orthorhombic AuCs₆SbTe (P2₁2₁2₁, No. 19); r2SCAN+rVV10; volume 49 Å³/atom
tetragonal BeMgK₄Si₄O₁₂ (I4̄, No. 82); r2SCAN meta-GGA; volume 18 Å³/atom
rhombohedral Ti₂Be₂ON₂ (R3̄m, No. 166); r2SCAN+rVV10; volume 8 Å³/atom
monoclinic IrRuTaSi (C2/m, No. 12); r2SCAN meta-GGA; volume 15 Å³/atom
orthorhombic Al₅W₂Ta₈ (Cmmm, No. 65); GGA-PBE; volume 17 Å³/atom
trigonal Nb₂LiTe₄ (P3̄m1, No. 164); r2SCAN+D4; volume 25 Å³/atom
TiFeAs (P-62m); r2SCAN meta-GGA; volume 14 Å³/atom
Ta5OsB4 (P4/mnc); GGA-PBE; volume 12 Å³/atom